First-principles data

Q: What does PBEsol give for ReLi₂Br₄Cl₂ [P1̄] (remark: not the ground state; doubtful: it includes the strain energy of another functional's geometry)?
A: The energy of mixing from Li2ReCl6 and Li2ReBr6 in the R-3 structure is 3.091 meV/atom.